Computed values

Compound, Functional, Remark, Result
"amorphous aluminum silicon tantalum oxide (Si/(Al+Si+Ta) = 0.23, Ta/(Al+Si+Ta) = 0.17)", r2SCAN+rVV10, a learned potential made the glass, harmonic heat capacity (500 K) 0.702 J/(g K); harmonic heat capacity (600 K) 0.739 J/(g K)
amorphous Ti58Ca24Si12W6, r²SCAN, a learned potential made the glass; the alloy has partly unmixed, harmonic heat capacity (100 K) 0.286 J/(g K); harmonic heat capacity (150 K) 0.370 J/(g K); harmonic heat capacity (200 K) 0.412 J/(g K); harmonic heat capacity (250 K) 0.435 J/(g K); harmonic heat capacity (300 K) 0.448 J/(g K); harmonic heat capacity (400 K) 0.462 J/(g K)
"a-Si:H (19 at.% H, density 2.291 g/cm³)", r2SCAN+rVV10, a learned potential made the glass, harmonic heat capacity (500 K) 0.921 J/(g K); harmonic heat capacity (600 K) 0.956 J/(g K)
amorphous Hf80Al15Zr5 oxynitride with 27% N, r2SCAN+rVV10, a learned potential made the glass, harmonic heat capacity (100 K) 0.116 J/(g K); harmonic heat capacity (150 K) 0.172 J/(g K); harmonic heat capacity (200 K) 0.218 J/(g K); harmonic heat capacity (250 K) 0.254 J/(g K); harmonic heat capacity (300 K) 0.280 J/(g K); harmonic heat capacity (400 K) 0.314 J/(g K)
amorphous Hf80Ta20 oxide, r2SCAN+rVV10, a learned potential made the glass, harmonic heat capacity (500 K) 0.324 J/(g K); harmonic heat capacity (600 K) 0.335 J/(g K)
a-Hf-Ti-O (cation ratio Hf:Ti = 76:24), r2SCAN+rVV10, a learned potential made the glass, harmonic heat capacity (500 K) 0.371 J/(g K); harmonic heat capacity (600 K) 0.384 J/(g K)
amorphous Ni59P18Fe17Co6, r²SCAN, a learned potential made the glass, harmonic heat capacity (500 K) 0.452 J/(g K); harmonic heat capacity (600 K) 0.457 J/(g K)
"amorphous silicon titanium aluminum oxide (Ti/(Si+Ti+Al) = 0.21, Al/(Si+Ti+Al) = 0.09)", r2SCAN+rVV10, a learned potential made the glass, harmonic heat capacity (100 K) 0.263 J/(g K); harmonic heat capacity (150 K) 0.410 J/(g K); harmonic heat capacity (200 K) 0.533 J/(g K); harmonic heat capacity (250 K) 0.635 J/(g K); harmonic heat capacity (300 K) 0.720 J/(g K); harmonic heat capacity (400 K) 0.847 J/(g K)
amorphous Ti30Mg28Zr23N19, r²SCAN, a learned potential made the glass; some cells are partly ordered, harmonic heat capacity (100 K) 0.261 J/(g K); harmonic heat capacity (150 K) 0.362 J/(g K); harmonic heat capacity (200 K) 0.422 J/(g K); harmonic heat capacity (250 K) 0.460 J/(g K); harmonic heat capacity (300 K) 0.485 J/(g K); harmonic heat capacity (400 K) 0.513 J/(g K)
amorphous Si66Zn18Al16 oxide, r2SCAN+rVV10, a learned potential made the glass, harmonic heat capacity (500 K) 0.880 J/(g K); harmonic heat capacity (600 K) 0.933 J/(g K)
amorphous Zn35In33Ga32 oxide, r2SCAN+rVV10, a learned potential made the glass, harmonic heat capacity (100 K) 0.199 J/(g K); harmonic heat capacity (150 K) 0.285 J/(g K); harmonic heat capacity (200 K) 0.351 J/(g K); harmonic heat capacity (250 K) 0.399 J/(g K); harmonic heat capacity (300 K) 0.435 J/(g K); harmonic heat capacity (400 K) 0.479 J/(g K)
amorphous Zr41Be23Ti14Cu12Ni10, r²SCAN, a learned potential made the glass, harmonic heat capacity (100 K) 0.229 J/(g K); harmonic heat capacity (150 K) 0.296 J/(g K); harmonic heat capacity (200 K) 0.334 J/(g K); harmonic heat capacity (250 K) 0.358 J/(g K); harmonic heat capacity (300 K) 0.373 J/(g K); harmonic heat capacity (400 K) 0.391 J/(g K)
"a-SiLaON (28.4 at.% Si, 8 at.% La, 53.5 at.% O and 10.2 at.% N)", r2SCAN+rVV10, a learned potential made the glass, harmonic heat capacity (100 K) 0.206 J/(g K); harmonic heat capacity (150 K) 0.315 J/(g K); harmonic heat capacity (200 K) 0.404 J/(g K); harmonic heat capacity (250 K) 0.478 J/(g K); harmonic heat capacity (300 K) 0.540 J/(g K); harmonic heat capacity (400 K) 0.631 J/(g K)
"a-In–Ge–Te (11 at.% In, 33 at.% Ge and 56 at.% Te)", r2SCAN+rVV10, a learned potential made the glass, harmonic heat capacity (100 K) 0.185 J/(g K); harmonic heat capacity (150 K) 0.207 J/(g K); harmonic heat capacity (200 K) 0.217 J/(g K); harmonic heat capacity (250 K) 0.222 J/(g K); harmonic heat capacity (300 K) 0.224 J/(g K); harmonic heat capacity (400 K) 0.227 J/(g K)
"a-C:H (49 at.% H, density 1.626 g/cm³)", r2SCAN+rVV10, a learned potential made the glass, harmonic heat capacity (100 K) 0.308 J/(g K); harmonic heat capacity (150 K) 0.515 J/(g K); harmonic heat capacity (200 K) 0.716 J/(g K); harmonic heat capacity (250 K) 0.918 J/(g K); harmonic heat capacity (300 K) 1.12 J/(g K); harmonic heat capacity (400 K) 1.51 J/(g K)
amorphous Si78Y22 oxynitride with 73% N, r2SCAN+rVV10, a learned potential made the glass, harmonic heat capacity (500 K) 0.771 J/(g K); harmonic heat capacity (600 K) 0.820 J/(g K)
"amorphous tantalum barium lanthanum germanium oxide (Ba/(Ta+Ba+La+Ge) = 0.19, La/(Ta+Ba+La+Ge) = 0.17, Ge/(Ta+Ba+La+Ge) = 0.12)", r2SCAN+rVV10, a learned potential made the glass, harmonic heat capacity (100 K) 0.148 J/(g K); harmonic heat capacity (150 K) 0.207 J/(g K); harmonic heat capacity (200 K) 0.251 J/(g K); harmonic heat capacity (250 K) 0.284 J/(g K); harmonic heat capacity (300 K) 0.308 J/(g K); harmonic heat capacity (400 K) 0.341 J/(g K)
"amorphous titanium niobium aluminum lanthanum oxide (Nb/(Ti+Nb+Al+La) = 0.19, Al/(Ti+Nb+Al+La) = 0.14, La/(Ti+Nb+Al+La) = 0.09)", r2SCAN+rVV10, a learned potential made the glass, harmonic heat capacity (100 K) 0.211 J/(g K); harmonic heat capacity (150 K) 0.339 J/(g K); harmonic heat capacity (200 K) 0.441 J/(g K); harmonic heat capacity (250 K) 0.519 J/(g K); harmonic heat capacity (300 K) 0.577 J/(g K); harmonic heat capacity (400 K) 0.653 J/(g K)
"a-HfLaAlON (27.7 at.% Hf, 9.1 at.% La, 2.8 at.% Al, 34.4 at.% O and 26 at.% N)", r2SCAN+rVV10, a learned potential made the glass, harmonic heat capacity (500 K) 0.311 J/(g K); harmonic heat capacity (600 K) 0.321 J/(g K)
"amorphous lanthanum tantalum hafnium bismuth oxide (Ta/(La+Ta+Hf+Bi) = 0.19, Hf/(La+Ta+Hf+Bi) = 0.17, Bi/(La+Ta+Hf+Bi) = 0.14)", r2SCAN+rVV10, a learned potential made the glass, harmonic heat capacity (500 K) 0.331 J/(g K); harmonic heat capacity (600 K) 0.340 J/(g K)
a-GeTeSe (atomic ratio Ge:Te:Se = 30:40:30), r2SCAN+rVV10, a learned potential made the glass, harmonic heat capacity (500 K) 0.254 J/(g K); harmonic heat capacity (600 K) 0.256 J/(g K)
amorphous Ge32Sn11Se29Te28, r2SCAN+rVV10, a learned potential made the glass, harmonic heat capacity (500 K) 0.259 J/(g K); harmonic heat capacity (600 K) 0.260 J/(g K)
a-IGTO (Sn:In:Ga = 52:26:22), r2SCAN+rVV10, a learned potential made the glass, harmonic heat capacity (500 K) 0.455 J/(g K); harmonic heat capacity (600 K) 0.470 J/(g K)
"a-B:H (20 at.% H, density 1.748 g/cm³)", r2SCAN+rVV10, a learned potential made the glass; the alloy has partly unmixed, harmonic heat capacity (500 K) 1.93 J/(g K); harmonic heat capacity (600 K) 2.11 J/(g K)